First-principles data

Compound	System	Method	Pb–O(carboxyl) Wiberg bond index	Pb-N(amine) bond order (Wiberg)
[Pb(C2H4NO2)2] in aqueous solution	distorted seesaw, singlet, ligand bound by 2 amine N and 2 carboxyl O; ligand, in any protonation state: glycinate	ωB97M-V/SMD//B3LYP-D4 with no outer waters	0.28	0.37